First-principles data

[r²SCAN shifted to the HSE06 gap] Ca2US4 (Pbam): calculated onset above band gap = 0.27 eV, onset of direct absorption at 10 per μm = 3.37 eV, direct absorption at 589 nm = 0.00 per μm, efficiency of an ideal solar cell 0.5 μm thick by direct absorption = 8.1 %
[r²SCAN shifted to the HSE06 gap] RhSi3P3 (P21): calculated onset above band gap = 0.31 eV, onset of direct absorption at 10 per μm = 2.29 eV, direct absorption at 589 nm = 1.2 per μm, efficiency of an ideal solar cell 0.5 μm thick by direct absorption = 17.4 %
[r²SCAN+rVV10 shifted to the HSE06 gap] (HBr)(Br2) (P-1): calculated onset above band gap = 0.30 eV, onset of direct absorption at 10 per μm = 3.69 eV, direct absorption at 589 nm = 0.00 per μm, efficiency of an ideal solar cell 0.5 μm thick by direct absorption = 4.5 %
[r²SCAN+rVV10 shifted to the HSE06 gap] Rb2CuAlP2 (Ibam): calculated onset above band gap = 0.57 eV, onset of direct absorption at 10 per μm = 2.69 eV, direct absorption at 589 nm = 0.83 per μm, efficiency of an ideal solar cell 0.5 μm thick by direct absorption = 14.9 %
[r²SCAN shifted to the HSE06 gap] NpZn3As3 (R-3): calculated onset above band gap = 0.67 eV, onset of direct absorption at 10 per μm = 1.42 eV, direct absorption at 589 nm = 22 per μm, efficiency of an ideal solar cell 0.5 μm thick by direct absorption = 9.6 %
[r²SCAN shifted to the HSE06 gap] CaMgSn (P2_1/m): calculated onset above band gap = 0.70 eV, onset of direct absorption at 10 per μm = 1.47 eV, direct absorption at 589 nm = 71 per μm, efficiency of an ideal solar cell 0.5 μm thick by direct absorption = 2.7 %
[r²SCAN+rVV10 shifted to the HSE06 gap] BaThAs2 (R-3m): calculated onset above band gap = 0.31 eV, onset of direct absorption at 10 per μm = 1.20 eV, direct absorption at 589 nm = 22 per μm, efficiency of an ideal solar cell 0.5 μm thick by direct absorption = 17.2 %
[r²SCAN shifted to the HSE06 gap] YVRh2Bi2 (Pmn2_1): calculated onset above band gap = 0.50 eV, onset of direct absorption at 10 per μm = 1.57 eV, direct absorption at 589 nm = 67 per μm, efficiency of an ideal solar cell 0.5 μm thick by direct absorption = 19.9 %
[r²SCAN shifted to the HSE06 gap] LiTiON (Pmmn): calculated onset above band gap = 0.18 eV, onset of direct absorption at 10 per μm = 3.02 eV, direct absorption at 589 nm = 0.00 per μm, efficiency of an ideal solar cell 0.5 μm thick by direct absorption = 13.2 %
[r²SCAN shifted to the HSE06 gap] Li5IrO4 (C2/m): calculated onset above band gap = 0.23 eV, onset of direct absorption at 10 per μm = 1.90 eV, direct absorption at 589 nm = 4.8 per μm, efficiency of an ideal solar cell 0.5 μm thick by direct absorption = 16.9 %
[r²SCAN+rVV10 shifted to the HSE06 gap] AuInS2 (Pccm): calculated onset above band gap = 0.62 eV, onset of direct absorption at 10 per μm = 3.38 eV, direct absorption at 589 nm = 0.00 per μm, efficiency of an ideal solar cell 0.5 μm thick by direct absorption = 6.4 %
[r²SCAN+rVV10 shifted to the HSE06 gap] SmErIn2Se4 (P2/m) (remark: 4f levels left out): calculated onset above band gap = 1.13 eV, onset of direct absorption at 10 per μm = 2.85 eV, direct absorption at 589 nm = 0.99 per μm, efficiency of an ideal solar cell 0.5 μm thick by direct absorption = 8.9 %
[r²SCAN shifted to the HSE06 gap] Ca3Ga2N4 (C2/m): calculated onset above band gap = 0.23 eV, onset of direct absorption at 10 per μm = 3.54 eV, direct absorption at 589 nm = 0.00 per μm, efficiency of an ideal solar cell 0.5 μm thick by direct absorption = 14.9 %
[r²SCAN shifted to the HSE06 gap] TaNb(PO4)3 (R3c): calculated onset above band gap = 0.19 eV, onset of direct absorption at 10 per μm = 2.22 eV, direct absorption at 589 nm = 4.9 per μm, efficiency of an ideal solar cell 0.5 μm thick by direct absorption = 20.6 %
[r²SCAN+rVV10 shifted to the HSE06 gap] CsTbTe4 (P4/nbm) (remark: 4f levels left out): calculated onset above band gap = 1.24 eV, onset of direct absorption at 10 per μm = 2.02 eV, direct absorption at 589 nm = 11 per μm, efficiency of an ideal solar cell 0.5 μm thick by direct absorption = 5.8 %
[r²SCAN shifted to the HSE06 gap + SOC] BaPbSe2 (Pmm2): calculated onset above band gap = 0.16 eV, onset of direct absorption at 10 per μm = 1.80 eV, direct absorption at 589 nm = 20 per μm, efficiency of an ideal solar cell 0.5 μm thick by direct absorption = 25.0 %
[r²SCAN shifted to the HSE06 gap] Zn2WMoN4 (P-6m2): calculated onset above band gap = 1.39 eV, onset of direct absorption at 10 per μm = 2.73 eV, direct absorption at 589 nm = 0.00 per μm, efficiency of an ideal solar cell 0.5 μm thick by direct absorption = 4.7 %
[r²SCAN shifted to the HSE06 gap] Ta2FePtSn2 (I-42d): calculated onset above band gap = 0.74 eV, onset of direct absorption at 10 per μm = 2.23 eV, direct absorption at 589 nm = 0.46 per μm, efficiency of an ideal solar cell 0.5 μm thick by direct absorption = 13.9 %
[r²SCAN shifted to the HSE06 gap] LiCa2PuS4 (P2/m): calculated onset above band gap = 0.10 eV, onset of direct absorption at 10 per μm = 3.41 eV, direct absorption at 589 nm = 3.7 per μm, efficiency of an ideal solar cell 0.5 μm thick by direct absorption = 25.8 %
[r²SCAN+U shifted to the HSE06 gap] neptunite (KNa2LiFe2Ti2Si8O24): calculated onset above band gap = 0.16 eV, onset of direct absorption at 10 per μm = 3.29 eV, direct absorption at 589 nm = 0.00 per μm, efficiency of an ideal solar cell 0.5 μm thick by direct absorption = 4.5 %
[r²SCAN+rVV10 shifted to the HSE06 gap] K3PaPu3Se8 (R-3m): calculated onset above band gap = 0.00 eV, onset of direct absorption at 10 per μm = 2.08 eV, direct absorption at 589 nm = 13 per μm, efficiency of an ideal solar cell 0.5 μm thick by direct absorption = 21.0 %
[r²SCAN+rVV10 shifted to the HSE06 gap] Cs2GaSb2 (Pnma): calculated onset above band gap = 0.02 eV, onset of direct absorption at 10 per μm = 1.92 eV, direct absorption at 589 nm = 11 per μm, efficiency of an ideal solar cell 0.5 μm thick by direct absorption = 30.7 %
[r²SCAN+U shifted to the HSE06 gap] Ge2VO6 (P2_1/c): calculated onset above band gap = 0.14 eV, onset of direct absorption at 10 per μm = 4.68 eV, direct absorption at 589 nm = 0.00 per μm, efficiency of an ideal solar cell 0.5 μm thick by direct absorption = 6.5 %
[r²SCAN shifted to the HSE06 gap] Yb2P2O7 (C2/m): calculated onset above band gap = 0.21 eV, onset of direct absorption at 10 per μm = 3.85 eV, direct absorption at 589 nm = 0.00 per μm, efficiency of an ideal solar cell 0.5 μm thick by direct absorption = 12.0 %